Calculated properties

| Formula | Symmetry | System | Method | Remark | Result |
|---|---|---|---|---|---|
| Cr2Rh3Zn(110) | P4/mmm, tetragonal | 6.3-Å-thick slab | DFT (PBEsol) | - | density of electronic states g(E) within roughly 0.2 eV on either side of the Fermi level 1.325 states/eV per atom; electron spin polarization in an energy window around EF 47.65 %; maximum local spin moment 2.706 μ_B |
| cubic CaSiO3 perovskite | Pm-3m | Ir substituting for Si, 1 in 7 | BLYP | - | total spin magnetic moment of the cell 1 μ_B; maximum local spin moment 0.510 μ_B |
| SrYAuSe2S | Pm, monoclinic | - | DFT (PBEsol) | doubtful: the cell and its end members may not have kept one structure | SrYAuSe3–SrYAuS3 mixing energy (P21/m endmembers as reference) 17.68 meV atom⁻¹ |
| TaMo3Ge4Si4 | Pm | neutral Si vacancy (next to 2 Ge, 2 Mo, 2 Si and 2 Ta), 24-atom cell, from the pure elements | hybrid DFT (HSE06) | doubtful: it includes the strain energy of another functional's geometry | formation enthalpy 3.23 eV |
| V3AsN(110) | Cmcm, orthorhombic | 8.8-Å-thick slab | HSEsol | doubtful: it includes the strain energy of another functional's geometry | E_surf 2.12 J/m2 |
| Heusler FeCo2Ga | - | substitutional Cd on the Ga site, substituted fraction x = 1/8 | DFT (PBEsol) | - | lattice parameter a 5.663 angstrom; average of the 8 shortest interatomic distances from the doping site 2.529 angstrom; per-atom volume change ΔV/V0 1.380 % |
| FeMnAl2 | P4/mmm, tetragonal | neutral Fe-on-Mn antisite defect, supercell size: 32 atoms | r2SCAN+rVV10 | doubtful: it relaxed to a cell whose proportions differ from the given one's by over 8% | density of electronic states g(E) within roughly 0.4 eV on either side of the Fermi level 0.474 states/eV per atom; electron spin polarization in an energy window around EF -32.64 %; total spin magnetic moment of the cell 35 μ_B; maximum local spin moment 3.542 μ_B |
| ordered PbTe0.5Se0.5 | Pmmm, orthorhombic | - | PET-OMat-S (machine-learned potential) | - | cell volume per atom 32.7 Å³ per atom |
| Ba2Ga3Ge | P6/mmm, hexagonal | - | vdW-DF-C09 | doubtful: it includes the strain energy of another functional's geometry | heat of formation -0.64 eV per atom |
| MnFePtNi5 | Pmmm | - | DFT (PBEsol) | - | density of electronic states g(E) within roughly 0.4 eV on either side of the Fermi level 0.852 states/eV per atom; electron spin polarization in an energy window around EF -17.66 %; maximum local spin moment 3.322 μ_B |
| KTl2TaSe4 | I-42m, tetragonal | neutral Tl-on-Ta antisite defect, supercell size: 32 atoms | hybrid DFT (HSE06) | - | theoretical max. energy gap near EF 2.032 eV |
| TaRh6Pt5 | Cmmm, orthorhombic | neutral missing Pt atom (site 2 of 3), 36 atoms per supercell, pure elements as reference | r2SCAN+SOC | doubtful: it includes the strain energy of another functional's geometry | formation enthalpy 2.16 eV |
| MoCu(110) | P4/mmm, tetragonal | 3.6-Å-thick slab | HISS | - | workfunction 4.31 eV |
| WMoS4 | - | neutral S-on-W antisite in a sheet, 24-atom cell | GFN1-xTB (tight binding) | doubtful | theoretical max. energy gap near EF 0.674 eV |
| HgGa2Se3Te | P1, triclinic | neutral Se-on-Hg antisite defect, 35 atoms per supercell, pure elements as reference | DFT (r2SCAN) | - | formation enthalpy 1.75 eV |
| HfPt2S3Se3 | - | N substituting for S (site 2 of 3) in a sheet, 1 in 9 | hybrid DFT (HSE06) | doubtful | IP 6.09 eV |
| Mg5Rh4Pt | P4/mmm | (110) surface, 6.6 Å film | DFT (PBEsol) | - | workfunction 4.45 eV |
| IrAu2Zn5(100) | I4/mmm, tetragonal | 8.0-Å-thick slab | DFT (r2SCAN) | - | mean distance to the closest neighbouring atom 2.547 angstrom; separation of the closest pair of atoms 2.479 angstrom |
| La5Rh2Bi | Fmmm, orthorhombic | substitutional Sb on the Bi site, substituted fraction x = 1/4 | DFT (PBEsol) | - | ΔE_sub -0.46 eV |
| tetragonal InTe | I4/mcm | Ca substituting for In (10-fold site), 1 in 16 | SCAN+rVV10 | doubtful: the cell's symmetry or starting geometry may have kept it from a lower structure | ΔE_sub -2.41 eV |
| CaTi2WO8(100) | C2/m, monoclinic | 7.0-Å-thick slab | hybrid DFT (HSE06) | - | E_surf 0.34 J/m2 |
| V2MnBr6 | C2/m, monoclinic | 2D form, 1 ML | r2SCAN+rVV10 | not the ground state | mean distance to the closest neighbouring atom 2.643 angstrom; separation of the outermost nuclei along the surface normal 3.018 angstrom; lattice parameter a 3.808 angstrom; lattice parameter b 19.77 angstrom |
| double perovskite La2ZnIrO6(010) | - | 11.5-Å-thick slab | DFT (r2SCAN) | doubtful: two programs disagree under PBEsol | maximum local spin moment 0.517 μ_B |
| fluorite-type AuIn2 | - | substitutional Mo on the Au site, substituted fraction x = 1/8 | DFT (r2SCAN) | - | lattice parameter a 6.561 angstrom; average of the 8 shortest interatomic distances from the doping site 2.786 angstrom; per-atom volume change ΔV/V0 -0.572 % |